Calculated properties

Calculations on a-InGaZnO (In:Ga:Zn = 5:1:6) with one O atom replaced by F (O site with Zn nearest neighbors at 1.91, 1.93, 1.94 and 1.98 Å before doping, EC − EF = 0, energies referred to ½F₂ and ½O₂) with HSE06 (remark: a learned potential made the glass; not checked against measurements; one site in one model; in a larger cell the conduction band may take its electrons) yield a formation energy of the defect in the -1 charge state of 0.11 eV.
Calculations on interstitial O in amorphous InGaZnO4 of low density (5.24 g/cm³) (at a site where it rests at charge 0 as a peroxide ion, with O bonded to Ga at 1.89 Å, Zn at 2.11 Å, and O bonded to Ga at 1.93 Å, Zn at 2.18 Å, Fermi level at the conduction band minimum, against ½O2) with HSE06 (remark: a learned potential made the glass; not checked against measurements, and a related check on crystals missed; a single hole may be bound too weakly; one site in one model; a lower form of another sort isn't counted) yield a formation energy of the defect in the -1 charge state of 0.48 eV.
With HSE06, we obtain for the O₂ interstitial in amorphous In-Zn oxide with a cation ratio of In:Zn = 1:1 (site next to a void, relaxing at q = 0 to triplet O₂ with no O–metal bonds, Fermi level at the CBM, referenced to gas-phase O₂) (remark: a learned potential made the glass; not checked against measurements, and a related check on crystals missed; without dispersion; one site in one model) a formation energy of the defect in the 0 charge state of 0.99 eV, a formation energy of the defect in the -1 charge state of 1.05 eV and a formation energy of the defect in the -2 charge state of 0.87 eV.
Calculations on CH2CHCHCH2O adsorbed on Ru(0001) with r2SCAN+rVV10//rev-vdW-DF2 (remark: the same calculation in rev-vdW-DF2 missed its lab check) yield a ΔE_form with CH₄, H₂O and H₂ gases as the energy reference of 2.88 eV.
Calculations on atomic H on Si-precovered Ir(111) (15.5 Si/nm²) (cell cross-section 1.61 nm^2) with r2SCAN+rVV10//rev-vdW-DF2 (remark: the same calculation in rev-vdW-DF2 missed its lab check on clean surfaces) yield a formation energy E_f with respect to gaseous H₂ of -0.21 eV.
With DD-PBE0, we obtain for a-InGaZnO (In:Ga:Zn = 10:1:1) with one O atom replaced by N (O site, original bond lengths 1.86 Å (Ga) and 2.18, 2.24, 2.28 Å (In), Fermi energy at the CBM, relative to ½N₂ and ½O₂) (remark: a learned potential made the glass; not checked against measurements, and a related check on crystals missed; a single hole may be bound too weakly; one site in one model) a formation energy of the defect in the 0 charge state of 4.97 eV.
Calculations on Si-terminated hexagonal MoSi₂(101̄1) with adsorbed CH₂C(C)N with RPBE//rev-vdW-DF2 (remark: the same calculation in rev-vdW-DF2 missed its lab check) yield a ΔE_form with CH₄, NH₃ and H₂ gases as the energy reference of 5.09 eV.
Calculations on Ti(CH3CH(CH3)O)2 adsorbed on N/Ti-terminated TiN(100) with rev-vdW-DF2 (remark: this method missed its lab check) yield a formation energy ΔEf with respect to solid titanium and gaseous CH₄, H₂O and H₂ of 0.76 eV.
With HISS, we obtain for a-InGaZnO (In:Ga:Zn = 3:1:1) with one O atom replaced by N (O site originally coordinated by three Zn (1.96, 2.06, 2.14 Å) and one In (2.08 Å), EF at the CBM, relative to ½N₂ and ½O₂) (remark: a learned potential made the glass; not checked against measurements, and a related check on crystals missed; a single hole may be bound too weakly; one site in one model) a formation energy of the defect in the 0 charge state of 4.32 eV.
With r2SCAN+rVV10//rev-vdW-DF2, we obtain for CH₃C(CH₂)CH₂ on Mo(110) (remark: the same calculation in rev-vdW-DF2 missed its lab check) a formation energy relative to CH₄(g) and H₂(g) of 1.69 eV.
With optB88-vdW//rev-vdW-DF2, we obtain for AlH(N(CH₃)₃) on Rh(111) (remark: the same calculation in rev-vdW-DF2 missed its lab check) a formation energy ΔEf with respect to solid aluminum and gaseous CH₄, NH₃ and H₂ of -0.65 eV.
With HSE06, we obtain for H_i point defect near the interface of a-Al₂O₃ on a-In₃GaZn₂O₈ (depth of 0.2 Å in amorphous Al₂O₃ from interface 2, 1 O neighbor(s) in charge state +1, 1 Ga neighbor(s) in charge state -1, EF = E_VBM of a-In₃GaZn₂O₈, referenced to molecular H₂) (remark: one site in one model; not checked against measurements) a formation energy, charge state -1 of 3.77 eV.
Calculations on CHCHCHCHCO on Co(0001) with RPBE//rev-vdW-DF2 (remark: the same calculation in rev-vdW-DF2 missed its lab check) yield a ΔE_form with CH₄, H₂O and H₂ gases as the energy reference of 7.60 eV.
With r2SCAN+rVV10//rev-vdW-DF2, we obtain for Rh(acac)(CO) adsorbed on Si-terminated MnP-type RhSi(011) (axes b < a < c) (acac: acetylacetonate) (remark: the same calculation in rev-vdW-DF2 missed its lab check) a formation energy ΔEf with respect to solid rhodium and gaseous CH₄, H₂O and H₂ of 5.71 eV.
With HISS, we obtain for O vacancy in the vicinity of the a-InGaZnO₄/a-HfO₂ interface (5.1 Å deep in a-InGaZnO₄ from interface 1, bonded to 2 Ga, 1 In and 1 Zn, for EF at the valence band edge of a-InGaZnO₄ and O₂ molecules as the reservoir) (remark: one site in one model; not checked against measurements) a formation energy, charge state +1 of 1.67 eV and a formation energy, charge state 0 of 4.52 eV.
Calculations on missing oxygen atom in amorphous In-Ga-Zn oxide with In, Ga and Zn in the atomic ratio 2:1:1 (averaged across sites, EF at the CBM, relative to half the O₂ energy) with HSE06 (remark: a learned potential made the glass; not checked against measurements; some of its traps are shallow in r2SCAN, and may ionise in a larger cell) yield a formation energy of the defect in the 0 charge state of 3.44 eV.
Calculations on N on O's site in amorphous In-Ga-Zn oxide (In:Ga:Zn = 1:3:2) (at an O site originally bonded to Ga at 1.84 Å, Zn at 1.98 Å, Ga at 2.01 Å, Zn at 2.16 Å, Fermi level at the conduction band minimum, against ½N2 and ½O2) with HSE06 (remark: a learned potential made the glass; not checked against measurements, and a related check on crystals missed; a single hole may be bound too weakly; one site in one model) yield a formation energy of the defect in the 0 charge state of 4.60 eV.
Calculations on adsorbed SiClF on Si-terminated Mo₅Si₃(110) with r2SCAN+rVV10//rev-vdW-DF2 (remark: the same calculation in rev-vdW-DF2 missed its lab check) yield a formation energy relative to HF(g), SiH₄(g), HCl(g) and H₂(g) of -3.11 eV.
Calculations on an interstitially incorporated H₂ molecule in amorphous-phase Ga₂O₃ (averaged over sites adjacent to voids, EF at the CBM, relative to H₂ gas) with r2SCAN (remark: a learned potential made the glass; not checked against measurements) yield a ΔEf of undissociated H₂ in the 0 charge state of 0.12 eV.
Calculations on TiCpCl adsorbed on Si-terminated C49-TiSi2(021) (axes a < c < b) with RPBE//rev-vdW-DF2 (remark: the same calculation in rev-vdW-DF2 missed its lab check; the surface itself rearranges) yield a formation energy ΔEf with respect to solid titanium and gaseous CH₄, HCl and H₂ of 3.60 eV.
Calculations on interstitial O in amorphous In-Ga-Zn oxide (In:Ga:Zn = 1:2:1) (at a site where it rests at charge 0 as a peroxide ion, with O bonded to In at 2.14 Å, In at 2.20 Å, and O bonded to Zn at 2.01 Å, Zn at 2.21 Å, In at 2.25 Å, Fermi level at the conduction band minimum, against ½O2) with DD-PBE0 (remark: a learned potential made the glass; not checked against measurements, and a related check on crystals missed; one site in one model) yield a formation energy of the defect in the 0 charge state of 0.63 eV and a formation energy of the defect in the -2 charge state of -1.89 eV.
With RPBE//rev-vdW-DF2, we obtain for CH3N(CH2)CH2CHN(C)CH3 adsorbed on Al/Co-terminated CoAl(110) (remark: the same calculation in rev-vdW-DF2 missed its lab check) a ΔE_form with CH₄, NH₃ and H₂ gases as the energy reference of 8.67 eV.
Calculations on BH2 adsorbed on W(110) with RPBE//rev-vdW-DF2 (remark: the same calculation in rev-vdW-DF2 missed its lab check) yield a formation energy relative to BH₃(g) and H₂(g) of -2.27 eV.
Calculations on BO adsorbed on Al₃Sc(111) exposing both Al and Sc atoms with rev-vdW-DF2 (remark: this method missed its lab check) yield a ΔE_form with BH₃, H₂O and H₂ gases as the energy reference of -1.66 eV.
With DD-PBE0, we obtain for interstitial F in amorphous Ga-Zn oxide (Ga:Zn = 1:2) (at a site where it rests at charge -1 as a fluoride ion, with F bonded to Ga at 2.01 Å, Ga at 2.11 Å, Zn at 2.28 Å, Fermi level at the conduction band minimum, against ½F2) (remark: a learned potential made the glass; not checked against measurements; one site in one model) a formation energy of the defect in the -1 charge state of -3.38 eV.
Calculations on an O vacancy near the interface of amorphous Al2O3 on amorphous InGa3Zn2O8 (5.0 Å into the amorphous InGa3Zn2O8 from interface 1, at a site bonded to 2 Ga + 2 Zn, Fermi level at the VBM of amorphous InGa3Zn2O8, against O2 molecules) with HSE06 (remark: one site in one model; includes a wider rearrangement of the stack; not checked against measurements) yield a formation energy, charge state +1 of 1.22 eV and a formation energy, charge state 0 of 3.28 eV.
With HSE06 (relaxed in HSE06), we obtain for F interstitial in amorphous In-Ga-Zn-O (In:Ga:Zn = 1:1:2) (site of a twofold-coordinated fluoride anion at charge -1, F–In distances of 2.14 and 2.17 Å, Fermi energy at the conduction band edge, with respect to ½F₂) (remark: a learned potential made the glass; not checked against measurements; one site in one model) a formation energy of the defect in the -1 charge state of -3.46 eV.
With rev-vdW-DF2, we obtain for adsorbed HCO on Si-terminated TaSi₂(101̄2) (remark: this method missed its lab check) a ΔE_form with CH₄, H₂O and H₂ gases as the energy reference of 1.11 eV.
With rev-vdW-DF2, we obtain for CH₂CNHCH adsorbed on CoSi(100) exposing both Co and Si atoms (remark: this method missed its lab check) a ΔE_form with CH₄, NH₃ and H₂ gases as the energy reference of 3.36 eV.
With HSE06, we obtain for an O vacancy near the interface of amorphous HfO2 on amorphous InGa3Zn2O8 (0.1 Å into the amorphous HfO2 from interface 2, at a site bonded to 2 Hf + 1 In + 1 Zn, Fermi level at the VBM of amorphous InGa3Zn2O8, against O2 molecules) (remark: one site in one model; not converged with the cell's size; not checked against measurements) a formation energy, charge state +1 of 1.23 eV.
With DD-PBE0, we obtain for fluorine substituting for oxygen in amorphous indium zinc oxide with In:Zn = 2:1 (O site with In nearest neighbors at 2.10, 2.18, 2.26 and 2.26 Å before doping, EC − EF = 0, energies referred to ½F₂ and ½O₂) (remark: a learned potential made the glass; not checked against measurements; one site in one model) a formation energy of the defect in the +1 charge state of -1.31 eV.
With RPBE//rev-vdW-DF2, we obtain for AlH3F adsorbed on Al/Rh-terminated RhAl(110) (remark: the same calculation in rev-vdW-DF2 missed its lab check) a formation energy referenced to solid Al and gas-phase HF and H₂ of -2.96 eV.